DFT results

1. Ca$_{3}$LaY$_{4}$C$_{16}$ [I4mm]: r2SCAN meta-GGA formation energy -0.34 eV per atom
2. KScRu$_{2}$O$_{6}$ [Imm2]: r2SCAN meta-GGA formation energy -1.81 eV per atom